Relaxed structures from a DFT study of the reaction O-H* + O-Y(MeCp)2* → (O)2Y(MeCp)* + MeCpH (later ligand exchange; following O-H* + Y(MeCp)3 → O-Y(MeCp)2* + MeCpH; the grafted Y is bonded to one O and one OH of the surface) on amorphous SiO2 with 4.1 OH per nm²

They can include metastable forms, forms that only their symmetry keeps from distorting, and reference structures, such as a clean host or a free molecule. Many lattices were held, and may come from another functional. Learned potentials proposed many of the starting structures, and made any amorphous part.

A slab (12 C, 25 H, 60 O, 29 Si and 1 Y atoms), relaxed in r2SCAN+rVV10 with the first 34 atoms held:
127
Lattice="12.0481 0 0 -0.1842 12.0409 0 0 0 27.5" pbc="T T F"
H 6.495 8.504 6
H 1.397 2.37 6.221
H 5.891 4.253 6.189
H 11.44 11.547 6.235
O 0.269 11.591 6.618
O 0.771 2.226 6.933
O 8.161 3.645 7.092
H 10.633 4.226 7.212
Si 6.606 3.958 7.436
Si 6.571 8.685 7.449
Si 0.771 0.764 7.654
O 7.192 10.182 7.743
H 2.94 4.14 7.884
Si 9.444 3.98 8.027
O 5.941 2.668 8.148
O 7.549 7.546 8.092
O 5.076 8.57 8.086
O 2.237 0.405 8.21
O 6.488 5.182 8.481
O 9.145 0.083 8.704
O 11.695 0.874 8.784
O 9.067 5.368 8.81
O 3.884 10.753 8.875
O 9.703 2.679 8.951
Si 7.654 6.183 8.968
Si 7.948 10.878 9
Si 3.326 0.06 9.347
Si 10.2 1.178 9.301
Si 4.285 9.267 9.312
O 8.806 9.659 9.647
O 2.968 8.441 9.835
O 6.863 11.426 10.101
O 5.329 9.28 10.562
O 2.308 11.819 10.685
Si 2.998 4.285 9.329
O 2.975 5.882 9.452
O 4.473 1.166 9.663
Si 5.364 2.523 9.679
O 4.377 3.755 9.986
O 1.799 3.555 10.147
O 7.336 6.448 10.53
Si 2.846 7.014 10.566
O 10.309 1.074 10.907
O 6.496 2.644 10.863
Si 9.234 9.516 11.205
O 1.405 6.789 11.28
O 4.155 7 11.545
O 10.716 10.048 11.479
O 11.734 3.216 11.571
Si 1.306 3.28 11.672
O 9.039 8.005 11.705
Si 7.091 11.464 11.705
O 9.02 3.165 11.76
Si 10.427 2.34 11.924
Si 7.692 7.135 11.94
Si 4.958 8.385 11.899
O 7.854 0.856 12.119
Si 7.588 2.442 12.059
O 8.226 10.402 12.097
Si 2.03 0.269 12.155
O 1.988 1.903 12.233
O 0.345 11.805 12.41
O 6.412 7.994 12.487
O 1.701 4.557 12.618
Si 1.161 6.094 12.733
O 5.835 11.148 12.671
O 3.913 9.187 12.832
Si 11.433 10.589 12.825
O 8.057 6.103 13.113
O 11.691 6.084 13.329
O 2.779 11.58 13.272
O 10.627 1.82 13.428
O 0.2 9.305 13.361
O 7.226 2.806 13.617
O 1.921 7.147 13.724
O 10.372 11.217 13.904
Si 3.338 10.206 13.953
H 4.522 3.018 14.173
H 4.694 5.705 14.209
Si 5.926 11.189 14.318
Si 1.107 8.416 14.374
Si 10.277 0.675 14.513
O 6.154 0.683 14.741
H 7.495 4.312 14.681
Si 8.206 6.38 14.714
H 8.046 10.679 14.757
O 8.716 0.869 14.893
Si 11.353 6.329 14.93
O 2.239 9.453 14.887
O 7.169 10.29 14.873
O 4.576 10.56 14.918
Si 7.335 1.77 14.951
C 4.199 3.668 14.977
C 4.283 5.081 14.994
O 9.768 6.483 15.102
H 7.357 8.525 15.108
O 7.536 5.029 15.347
O 7.353 7.576 15.334
O 0.068 7.711 15.405
O 11.244 0.799 15.801
O 11.843 5.073 15.826
H 2.322 1.499 15.985
H 0.735 4.995 16.039
C 3.572 3.237 16.172
C 3.718 5.539 16.205
H 4.02 1.129 16.265
H 11.206 1.611 16.315
O 7.124 2.572 16.274
C 3.218 1.826 16.526
H 3.638 6.572 16.521
Y 5.948 4.273 16.922
C 3.279 4.4 16.933
H 3.008 1.721 17.594
H 9.678 4.642 17.569
H 2.809 4.409 17.911
H 7.893 6.68 18.001
H 9.197 3.019 18.086
C 9.23 4.071 18.387
C 7.351 5.87 18.474
C 7.861 4.57 18.721
H 5.372 6.801 18.92
C 6.02 5.936 18.955
H 9.902 4.152 19.249
C 6.83 3.832 19.35
C 5.696 4.671 19.497
H 6.903 2.796 19.66
H 4.757 4.397 19.962

A slab (12 C, 25 H, 60 O, 29 Si and 1 Y atoms), relaxed in r2SCAN+rVV10 with the first 34 atoms held:
127
Lattice="12.0481 0 0 -0.1842 12.0409 0 0 0 27.5" pbc="T T F"
H 6.495 8.504 6
H 1.397 2.37 6.221
H 5.891 4.253 6.189
H 11.44 11.547 6.235
O 0.269 11.591 6.618
O 0.771 2.226 6.933
O 8.161 3.645 7.092
H 10.633 4.226 7.212
Si 6.606 3.958 7.436
Si 6.571 8.685 7.449
Si 0.771 0.764 7.654
O 7.192 10.182 7.743
H 2.94 4.14 7.884
Si 9.444 3.98 8.027
O 5.941 2.668 8.148
O 7.549 7.546 8.092
O 5.076 8.57 8.086
O 2.237 0.405 8.21
O 6.488 5.182 8.481
O 9.145 0.083 8.704
O 11.695 0.874 8.784
O 9.067 5.368 8.81
O 3.884 10.753 8.875
O 9.703 2.679 8.951
Si 7.654 6.183 8.968
Si 7.948 10.878 9
Si 3.326 0.06 9.347
Si 10.2 1.178 9.301
Si 4.285 9.267 9.312
O 8.806 9.659 9.647
O 2.968 8.441 9.835
O 6.863 11.426 10.101
O 5.329 9.28 10.562
O 2.308 11.819 10.685
Si 2.997 4.285 9.329
O 2.973 5.882 9.451
O 4.473 1.166 9.663
Si 5.363 2.523 9.679
O 4.376 3.755 9.986
O 1.798 3.555 10.147
O 7.336 6.448 10.53
Si 2.846 7.013 10.567
O 10.308 1.074 10.907
O 6.496 2.644 10.86
Si 9.237 9.516 11.205
O 1.405 6.787 11.282
O 4.157 6.998 11.542
O 10.719 10.046 11.485
O 11.732 3.216 11.571
Si 1.304 3.28 11.672
O 9.039 8.006 11.705
Si 7.092 11.463 11.703
O 9.019 3.163 11.765
Si 10.426 2.339 11.926
Si 7.691 7.135 11.939
Si 4.958 8.384 11.898
O 7.851 0.856 12.122
Si 7.584 2.442 12.06
O 8.232 10.406 12.096
Si 2.033 0.267 12.157
O 1.987 1.902 12.235
O 0.349 11.801 12.42
O 6.412 7.995 12.488
O 1.702 4.555 12.62
Si 1.165 6.095 12.737
O 5.838 11.136 12.664
O 3.912 9.184 12.83
Si 11.43 10.59 12.835
O 8.058 6.103 13.112
O 11.699 6.084 13.34
O 2.788 11.58 13.27
O 10.632 1.82 13.429
O 0.192 9.306 13.38
O 7.211 2.81 13.614
O 1.925 7.152 13.723
O 10.361 11.224 13.905
H 4.576 3.612 14.049
Si 3.344 10.206 13.953
Si 5.936 11.176 14.311
Si 1.115 8.419 14.381
Si 10.271 0.684 14.519
H 4.811 6.242 14.581
O 6.159 0.671 14.726
H 7.507 4.306 14.666
Si 8.216 6.378 14.711
H 8.065 10.614 14.669
O 8.714 0.898 14.902
Si 7.319 1.774 14.949
Si 11.357 6.34 14.938
O 2.244 9.459 14.888
O 7.181 10.274 14.86
O 4.588 10.548 14.916
C 4.258 4.11 14.958
O 9.775 6.526 15.092
H 7.343 8.503 15.128
C 4.372 5.495 15.232
O 7.596 5.006 15.346
O 7.336 7.552 15.339
O 0.087 7.71 15.42
H 2.325 1.853 15.518
O 11.239 0.8 15.807
H 3.998 1.375 15.786
O 11.824 5.079 15.841
C 3.209 2.044 16.139
C 3.614 3.483 16.053
H 0.703 5.026 16.107
H 11.175 1.593 16.346
O 7.07 2.571 16.268
C 3.811 5.738 16.503
Y 6.023 4.33 16.967
C 3.35 4.494 17.015
H 3.751 6.697 17.003
H 2.953 1.759 17.162
H 9.775 4.216 17.495
H 2.87 4.335 17.975
H 8.29 6.484 17.973
H 9.138 2.68 18.11
C 9.303 3.733 18.355
C 7.661 5.75 18.464
C 8.013 4.401 18.715
H 5.827 6.925 18.95
C 6.362 5.985 18.978
H 10.015 3.779 19.187
C 6.915 3.801 19.377
C 5.898 4.775 19.542
H 6.87 2.768 19.701
H 4.944 4.624 20.033

A slab (12 C, 25 H, 60 O, 29 Si and 1 Y atoms), relaxed in r2SCAN+rVV10 with the first 34 atoms held:
127
Lattice="12.0481 0 0 -0.1842 12.0409 0 0 0 27.5" pbc="T T F"
H 6.495 8.504 6
H 1.397 2.37 6.221
H 5.891 4.253 6.189
H 11.44 11.547 6.235
O 0.269 11.591 6.618
O 0.771 2.226 6.933
O 8.161 3.645 7.092
H 10.633 4.226 7.212
Si 6.606 3.958 7.436
Si 6.571 8.685 7.449
Si 0.771 0.764 7.654
O 7.192 10.182 7.743
H 2.94 4.14 7.884
Si 9.444 3.98 8.027
O 5.941 2.668 8.148
O 7.549 7.546 8.092
O 5.076 8.57 8.086
O 2.237 0.405 8.21
O 6.488 5.182 8.481
O 9.145 0.083 8.704
O 11.695 0.874 8.784
O 9.067 5.368 8.81
O 3.884 10.753 8.875
O 9.703 2.679 8.951
Si 7.654 6.183 8.968
Si 7.948 10.878 9
Si 3.326 0.06 9.347
Si 10.2 1.178 9.301
Si 4.285 9.267 9.312
O 8.806 9.659 9.647
O 2.968 8.441 9.835
O 6.863 11.426 10.101
O 5.329 9.28 10.562
O 2.308 11.819 10.685
Si 2.996 4.285 9.33
O 2.969 5.882 9.459
O 4.474 1.166 9.664
Si 5.365 2.524 9.681
O 4.376 3.755 9.986
O 1.795 3.556 10.147
O 7.332 6.45 10.528
Si 2.846 7.016 10.572
O 10.314 1.075 10.906
O 6.499 2.651 10.865
Si 9.235 9.512 11.203
O 1.41 6.793 11.298
O 4.157 7.003 11.547
O 10.724 10.033 11.461
O 11.731 3.222 11.579
Si 1.303 3.281 11.672
O 9.037 8.002 11.707
Si 7.094 11.464 11.706
O 9.025 3.16 11.783
Si 10.432 2.333 11.933
Si 7.687 7.136 11.938
Si 4.959 8.388 11.9
O 7.859 0.858 12.109
Si 7.586 2.442 12.067
O 8.233 10.404 12.095
Si 2.035 0.269 12.155
O 1.98 1.902 12.231
O 0.361 11.778 12.412
O 6.414 8.003 12.486
O 1.711 4.552 12.622
Si 1.176 6.091 12.749
O 5.845 11.157 12.684
O 3.913 9.195 12.83
Si 11.449 10.557 12.808
O 8.038 6.096 13.11
O 0.21 9.262 13.329
O 2.802 11.601 13.267
O 10.655 1.791 13.427
O 11.711 6.081 13.355
O 7.22 2.793 13.629
O 1.947 7.133 13.744
Si 3.345 10.222 13.948
O 10.39 11.176 13.89
H 4.772 5.181 14.207
Si 5.934 11.192 14.334
Si 1.126 8.414 14.369
Si 10.294 0.634 14.496
H 7.517 4.313 14.689
Si 8.203 6.395 14.705
O 6.169 0.68 14.78
O 8.726 0.819 14.847
H 8.049 10.654 14.757
H 4.346 2.605 14.882
Si 11.341 6.363 14.942
O 2.228 9.483 14.869
O 7.169 10.275 14.881
O 4.58 10.559 14.922
Si 7.371 1.75 14.955
O 9.763 6.586 15.062
H 7.325 8.518 15.11
C 4.415 4.819 15.166
H 4.264 7.538 15.297
O 7.314 7.566 15.323
O 7.606 5.023 15.359
O 0.097 7.721 15.418
C 4.186 3.468 15.515
O 11.239 0.739 15.801
O 11.752 5.105 15.874
H 0.623 5.016 16.151
H 11.177 1.529 16.344
O 7.256 2.548 16.292
C 4.066 5.644 16.267
C 4.153 7.14 16.307
H 3.256 7.582 16.749
C 3.7 3.443 16.842
H 5.011 7.505 16.883
Y 6.205 4.259 17.086
C 3.617 4.784 17.302
H 3.422 2.558 17.402
H 9.191 5.167 17.946
H 7.38 7.139 18.23
H 3.272 5.1 18.278
C 8.257 5.099 18.49
C 7.29 6.132 18.621
H 8.255 2.995 19.209
C 7.77 3.96 19.159
H 4.636 7.112 19.182
C 6.212 5.642 19.397
C 6.5 4.287 19.704
C 5.064 6.438 19.929
H 5.876 3.636 20.306
H 4.266 5.788 20.296
H 5.388 7.057 20.772

A slab (12 C, 25 H, 60 O, 29 Si and 1 Y atoms), relaxed in r2SCAN+rVV10 with the first 34 atoms held:
127
Lattice="12.0481 0 0 -0.1842 12.0409 0 0 0 27.5" pbc="T T F"
H 6.495 8.504 6
H 1.397 2.37 6.221
H 5.891 4.253 6.189
H 11.44 11.547 6.236
O 0.269 11.59 6.618
O 0.771 2.226 6.933
O 8.161 3.645 7.092
H 10.634 4.226 7.212
Si 6.606 3.958 7.436
Si 6.571 8.685 7.449
Si 0.771 0.764 7.654
O 7.192 10.182 7.744
H 2.94 4.14 7.884
Si 9.444 3.98 8.027
O 5.941 2.668 8.148
O 7.549 7.546 8.092
O 5.076 8.57 8.086
O 2.237 0.405 8.21
O 6.488 5.182 8.481
O 9.145 0.083 8.704
O 11.695 0.874 8.784
O 9.067 5.368 8.81
O 3.884 10.753 8.875
O 9.703 2.679 8.951
Si 7.654 6.183 8.968
Si 7.948 10.878 9
Si 3.326 0.06 9.346
Si 10.2 1.178 9.301
Si 4.285 9.267 9.312
O 8.806 9.659 9.647
O 2.968 8.441 9.835
O 6.863 11.426 10.101
O 5.329 9.28 10.562
O 2.308 11.819 10.685
Si 3.02 4.292 9.326
O 3.026 5.89 9.439
O 4.471 1.164 9.66
Si 5.364 2.514 9.667
O 4.388 3.749 9.992
O 1.813 3.584 10.146
O 7.351 6.419 10.547
Si 2.85 7.012 10.556
O 6.529 2.617 10.802
O 10.348 1.093 10.904
O 1.395 6.768 11.232
Si 9.195 9.493 11.219
O 11.744 3.264 11.546
O 10.669 10.046 11.507
O 4.133 7.018 11.566
O 9.043 3.193 11.725
Si 1.313 3.309 11.667
O 9.021 7.98 11.73
Si 7.097 11.493 11.704
Si 10.448 2.375 11.901
Si 4.959 8.391 11.904
Si 7.619 2.441 11.992
Si 7.68 7.094 11.977
Si 2.011 0.283 12.143
O 7.957 0.863 12.052
O 8.16 10.36 12.104
O 1.973 1.918 12.223
O 0.325 11.818 12.389
O 6.403 7.979 12.489
O 1.706 4.577 12.625
Si 1.165 6.119 12.707
O 5.831 11.324 12.697
Si 11.402 10.619 12.829
O 3.966 9.237 12.851
O 7.99 6.096 13.207
O 11.703 6.115 13.314
O 2.758 11.606 13.266
O 10.665 1.874 13.413
O 0.178 9.354 13.398
O 7.163 2.805 13.498
O 1.928 7.206 13.657
O 10.339 11.273 13.892
H 4.595 3.091 13.975
H 4.934 5.754 13.995
Si 3.353 10.253 13.953
Si 5.915 11.327 14.347
Si 1.123 8.45 14.36
Si 10.271 0.739 14.49
C 4.212 3.774 14.722
C 4.385 5.178 14.73
H 8.041 10.765 14.718
Si 8.202 6.475 14.789
O 6.153 0.799 14.867
O 8.711 0.977 14.852
Si 7.347 1.902 14.876
Si 11.358 6.369 14.91
O 2.264 9.476 14.877
O 7.157 10.405 14.864
O 4.566 10.672 14.925
H 7.338 8.651 15.005
O 9.787 6.603 15.06
O 7.368 7.729 15.315
O 0.127 7.712 15.407
H 2.042 1.775 15.565
H 7.911 4.346 15.679
O 7.601 5.285 15.724
O 11.222 0.839 15.794
C 3.415 3.407 15.835
O 11.787 5.085 15.802
H 3.688 1.271 15.928
H 0.686 4.939 15.94
C 3.705 5.696 15.856
O 7.243 2.846 16.131
H 3.653 6.738 16.146
C 2.931 2.027 16.156
H 11.203 1.656 16.3
C 3.1 4.604 16.534
Y 5.731 4.329 16.835
H 2.657 1.929 17.21
H 2.543 4.66 17.463
H 7.534 1.693 18.652
H 8.317 4.386 18.816
H 6.903 6.674 18.77
C 6.504 5.683 18.946
C 7.25 4.478 18.974
H 5.877 1.308 19.135
C 6.363 3.403 19.217
C 5.148 5.36 19.168
H 4.325 6.061 19.21
C 6.73 1.959 19.344
C 5.059 3.953 19.323
H 4.156 3.389 19.527
H 7.073 1.729 20.358

A slab (12 C, 25 H, 60 O, 29 Si and 1 Y atoms), relaxed in r2SCAN+rVV10 with the first 34 atoms held:
127
Lattice="12.0481 0 0 -0.1842 12.0409 0 0 0 27.5" pbc="T T F"
H 6.495 8.504 6
H 1.397 2.37 6.221
H 5.891 4.253 6.189
H 11.44 11.547 6.236
O 0.269 11.59 6.618
O 0.771 2.226 6.933
O 8.161 3.645 7.092
H 10.634 4.226 7.212
Si 6.606 3.958 7.436
Si 6.571 8.685 7.449
Si 0.771 0.764 7.654
O 7.192 10.182 7.744
H 2.94 4.14 7.884
Si 9.444 3.98 8.027
O 5.941 2.668 8.148
O 7.549 7.546 8.092
O 5.076 8.57 8.086
O 2.237 0.405 8.21
O 6.488 5.182 8.481
O 9.145 0.083 8.704
O 11.695 0.874 8.784
O 9.067 5.368 8.81
O 3.884 10.753 8.875
O 9.703 2.679 8.951
Si 7.654 6.183 8.968
Si 7.948 10.878 9
Si 3.326 0.06 9.346
Si 10.2 1.178 9.301
Si 4.285 9.267 9.312
O 8.806 9.659 9.647
O 2.968 8.441 9.835
O 6.863 11.426 10.101
O 5.329 9.28 10.562
O 2.308 11.819 10.685
Si 3.016 4.298 9.33
O 3.033 5.895 9.461
O 4.472 1.159 9.659
Si 5.36 2.511 9.658
O 4.38 3.74 9.995
O 1.798 3.612 10.152
O 7.308 6.454 10.521
Si 2.852 7.02 10.574
O 6.556 2.608 10.75
O 10.361 1.113 10.904
Si 9.189 9.491 11.221
O 1.407 6.785 11.272
O 10.656 10.053 11.517
O 11.735 3.301 11.565
O 4.132 7.033 11.589
Si 1.305 3.334 11.675
O 9.013 7.973 11.727
Si 7.098 11.502 11.706
O 9.04 3.191 11.771
Si 10.456 2.382 11.921
Si 4.974 8.398 11.919
O 7.987 0.862 12.029
Si 7.609 2.432 11.966
Si 7.679 7.08 11.952
Si 2.01 0.301 12.137
O 8.138 10.343 12.11
O 1.968 1.937 12.207
O 0.324 11.836 12.386
O 6.406 7.934 12.536
O 1.719 4.593 12.646
O 5.852 11.37 12.728
Si 1.186 6.14 12.755
Si 11.394 10.645 12.832
O 4.009 9.265 12.873
O 8.016 5.945 13.044
O 2.774 11.638 13.253
O 10.718 1.861 13.416
O 7.015 2.78 13.422
O 11.729 6.151 13.367
O 0.199 9.388 13.384
O 1.95 7.238 13.694
O 10.316 11.298 13.881
Si 3.381 10.301 13.955
H 4.441 5.103 14.183
H 4.036 2.454 14.425
Si 1.151 8.507 14.364
H 7.989 10.386 14.416
Si 5.95 11.332 14.385
Si 10.235 0.762 14.497
Si 8.531 5.889 14.575
O 8.694 1.121 14.829
Si 7.28 1.959 14.83
O 9.722 6.956 14.818
O 6.17 0.795 14.948
Si 11.3 6.554 14.915
O 2.286 9.531 14.875
O 7.147 10.371 14.887
O 4.571 10.719 14.948
O 9.088 4.458 15.055
H 2.455 2.458 15.207
C 4.199 5.086 15.241
H 6.588 6.873 15.175
C 3.53 2.586 15.384
O 0.136 7.823 15.428
H 8.413 3.86 15.505
O 7.219 6.234 15.533
O 11.134 0.825 15.84
H 10.886 4.645 15.831
O 11.558 5.335 15.941
H 4.375 7.236 15.854
H 3.85 1.776 16.044
O 7.186 3.026 16.003
C 3.793 3.94 15.961
C 4.174 6.203 16.119
H 10.893 1.467 16.512
Y 6.139 4.669 17.031
C 3.554 4.349 17.301
C 3.765 5.749 17.389
H 8.911 2.339 17.741
H 10.061 3.699 17.798
H 3.197 3.709 18.1
H 8.958 6.086 18.068
H 3.636 6.361 18.272
C 9.277 3.172 18.351
C 8.164 5.511 18.533
C 8.171 4.111 18.715
C 6.968 6.037 19.089
H 6.687 7.082 19.124
H 9.74 2.75 19.249
C 6.958 3.767 19.367
C 6.23 4.956 19.618
H 6.663 2.765 19.659
H 5.275 5.021 20.122

A slab (12 C, 25 H, 60 O, 29 Si and 1 Y atoms), relaxed in r2SCAN+rVV10 with the first 34 atoms held:
127
Lattice="12.0481 0 0 -0.1842 12.0409 0 0 0 27.5" pbc="T T F"
H 6.495 8.504 6
H 1.397 2.37 6.221
H 5.891 4.253 6.189
H 11.44 11.547 6.236
O 0.269 11.59 6.618
O 0.771 2.226 6.933
O 8.161 3.645 7.092
H 10.634 4.226 7.212
Si 6.606 3.958 7.436
Si 6.571 8.685 7.449
Si 0.771 0.764 7.654
O 7.192 10.182 7.744
H 2.94 4.14 7.884
Si 9.444 3.98 8.027
O 5.941 2.668 8.148
O 7.549 7.546 8.092
O 5.076 8.57 8.086
O 2.237 0.405 8.21
O 6.488 5.182 8.481
O 9.145 0.083 8.704
O 11.695 0.874 8.784
O 9.067 5.368 8.81
O 3.884 10.753 8.875
O 9.703 2.679 8.951
Si 7.654 6.183 8.968
Si 7.948 10.878 9
Si 3.326 0.06 9.346
Si 10.2 1.178 9.301
Si 4.285 9.267 9.312
O 8.806 9.659 9.647
O 2.968 8.441 9.835
O 6.863 11.426 10.101
O 5.329 9.28 10.562
O 2.308 11.819 10.685
Si 3.021 4.299 9.327
O 3.049 5.895 9.451
O 4.472 1.159 9.657
Si 5.363 2.509 9.66
O 4.379 3.735 10
O 1.798 3.618 10.149
O 7.318 6.449 10.524
Si 2.856 7.018 10.564
O 6.548 2.603 10.765
O 10.353 1.107 10.903
O 1.398 6.774 11.235
Si 9.179 9.474 11.222
O 10.647 10.044 11.507
O 11.723 3.291 11.552
O 4.125 7.029 11.592
Si 1.288 3.327 11.661
O 9.011 7.962 11.735
Si 7.093 11.497 11.707
O 9.032 3.178 11.782
Si 10.448 2.37 11.926
Si 4.982 8.392 11.916
O 7.983 0.854 12.04
Si 7.603 2.424 11.982
Si 7.684 7.051 11.977
Si 1.999 0.295 12.132
O 8.126 10.329 12.114
O 1.96 1.936 12.207
O 0.313 11.832 12.359
O 6.409 7.934 12.523
O 1.693 4.592 12.64
Si 1.145 6.144 12.713
O 5.842 11.368 12.725
Si 11.395 10.633 12.814
O 4.009 9.26 12.87
O 8.013 5.922 13.06
O 11.69 6.181 13.302
O 0.224 9.384 13.349
O 2.753 11.628 13.256
O 10.737 1.834 13.411
O 7.001 2.763 13.442
H 3.753 5.036 13.744
O 1.938 7.211 13.668
O 10.331 11.278 13.875
Si 3.376 10.291 13.952
H 5.349 4.634 14.246
H 7.839 10.143 14.232
Si 1.146 8.491 14.34
Si 5.947 11.328 14.383
Si 10.244 0.736 14.491
H 4.142 2.123 14.638
C 4.373 4.959 14.65
Si 8.508 5.825 14.621
H 2.439 2.561 14.725
O 8.714 1.123 14.834
O 9.712 6.916 14.833
Si 7.301 1.945 14.853
O 9.246 4.365 14.855
Si 11.279 6.541 14.872
O 2.289 9.5 14.869
O 7.171 10.407 14.876
O 4.555 10.733 14.944
O 6.175 0.787 14.963
H 4.819 7.173 14.994
C 3.387 2.588 15.275
H 8.67 3.811 15.425
C 4.385 6.262 15.382
O 0.125 7.809 15.395
C 3.721 3.996 15.611
O 7.31 6.023 15.632
H 10.991 4.585 15.684
O 11.151 0.8 15.833
O 11.638 5.294 15.844
O 7.197 2.992 16.039
H 3.267 1.976 16.171
H 10.896 1.432 16.509
C 3.768 6.096 16.58
C 3.367 4.697 16.725
Y 6.196 4.729 16.86
H 3.584 6.87 17.316
H 2.818 4.299 17.569
H 9.73 4.399 18.005
H 9.005 2.781 18.123
C 9.114 3.745 18.629
H 8.163 6.537 18.659
C 7.776 4.357 18.901
C 7.468 5.742 18.895
C 6.584 3.663 19.236
C 6.101 5.899 19.221
H 6.489 2.587 19.313
H 5.576 6.841 19.312
C 5.554 4.61 19.436
H 9.665 3.572 19.56
H 4.535 4.39 19.727

A slab (6 C, 17 H, 60 O, 29 Si and 1 Y atoms), relaxed in r2SCAN+rVV10 with the first 34 atoms held:
113
Lattice="12.0481 0 0 -0.1842 12.0409 0 0 0 27.5" pbc="T T F"
H 6.495 8.504 6
H 1.397 2.37 6.221
H 5.891 4.253 6.189
H 11.44 11.547 6.236
O 0.269 11.59 6.618
O 0.771 2.226 6.933
O 8.161 3.645 7.092
H 10.634 4.226 7.212
Si 6.606 3.958 7.436
Si 6.571 8.685 7.449
Si 0.771 0.764 7.654
O 7.192 10.182 7.744
H 2.94 4.14 7.884
Si 9.444 3.98 8.027
O 5.941 2.668 8.148
O 7.549 7.546 8.092
O 5.076 8.57 8.086
O 2.237 0.405 8.21
O 6.488 5.182 8.481
O 9.145 0.083 8.704
O 11.695 0.874 8.784
O 9.067 5.368 8.81
O 3.884 10.753 8.875
O 9.703 2.679 8.951
Si 7.654 6.183 8.968
Si 7.948 10.878 9
Si 3.326 0.06 9.346
Si 10.2 1.178 9.301
Si 4.285 9.267 9.312
O 8.806 9.659 9.647
O 2.968 8.441 9.835
O 6.863 11.426 10.101
O 5.329 9.28 10.562
O 2.308 11.819 10.685
Si 3.014 4.282 9.319
O 3.028 5.879 9.435
O 4.472 1.161 9.657
Si 5.357 2.514 9.663
O 4.38 3.745 10
O 1.801 3.545 10.101
Si 2.843 7.012 10.538
O 7.333 6.363 10.562
O 6.513 2.616 10.811
O 10.317 1.077 10.905
O 1.372 6.781 11.177
Si 9.189 9.466 11.217
O 11.721 3.244 11.497
O 10.658 10.021 11.516
Si 1.288 3.287 11.621
O 4.123 7.021 11.554
O 9.021 7.928 11.63
O 9.026 3.184 11.711
Si 7.092 11.471 11.714
Si 10.434 2.365 11.889
Si 4.967 8.383 11.904
Si 7.611 2.432 11.983
Si 7.697 7.063 11.982
Si 1.989 0.272 12.136
O 7.921 0.857 12.096
O 8.145 10.329 12.098
O 1.949 1.909 12.204
O 0.304 11.803 12.358
O 1.677 4.577 12.54
O 6.403 7.937 12.491
Si 1.141 6.117 12.642
O 5.834 11.304 12.723
Si 11.395 10.6 12.831
H 4.192 5.105 12.905
O 3.994 9.23 12.87
O 8.034 6.12 13.275
O 11.695 6.096 13.263
O 2.733 11.589 13.258
O 10.645 1.891 13.406
O 0.191 9.351 13.396
O 7.177 2.847 13.508
O 1.912 7.197 13.596
O 10.366 11.281 13.898
H 4.103 2.653 14.028
C 4.169 4.889 13.963
Si 3.348 10.249 13.955
Si 1.121 8.427 14.342
Si 5.907 11.355 14.374
Si 10.326 0.739 14.492
O 8.834 8.423 14.457
C 4.124 3.599 14.556
H 8.113 9.073 14.57
Si 8.534 6.868 14.747
O 6.198 0.837 14.873
O 8.759 0.946 14.89
Si 7.427 1.894 14.911
Si 11.501 6.235 14.903
H 4.205 6.92 14.889
O 2.275 9.438 14.867
O 7.16 10.488 14.947
O 4.539 10.724 14.929
C 4.166 5.844 15.005
Y 6.463 4.7 15.078
O 9.933 6.165 15.169
H 7.922 11.041 15.173
O 0.14 7.658 15.382
O 0.152 4.991 15.673
O 11.301 0.873 15.769
O 7.397 6.461 15.761
H 1.098 5.038 15.85
O 7.352 2.987 16.033
C 4.12 3.745 15.96
H 11.366 1.728 16.205
C 4.161 5.142 16.235
H 4.098 1.667 16.478
C 4.061 2.641 16.969
H 4.18 5.59 17.222
H 3.136 2.691 17.553
H 4.896 2.686 17.674
